First-principles data

Al3Ni [Pmmm, No. 47], gallium substitutional on aluminum (Ga_{Al}) (next to 10 Al and 2 Ni), 1 in 24 | PET-OMAD-S (machine-learned potential) | energy of substitution 0.03 eV